Crystal  Symmetry  Functional  Remark  ΔH_f [eV atom⁻¹]
PbSi₂  P3m1, No. 156  DFT (PBEsol)  -  0.4
CsRhSe₂  R3̄m, No. 166  DFT (PBEsol)  -  -0.7
C₁₀H₁₀Au₂Cl₂N₂O₂  P1̄, No. 2  DFT-LDA  doubtful: it includes the strain energy of another functional's geometry  -0.2
Fe4IrNiGe2  P-4m2  r2SCAN meta-GGA  doubtful: it relaxed to a cell whose proportions differ from the given one's by over 8%  -0.1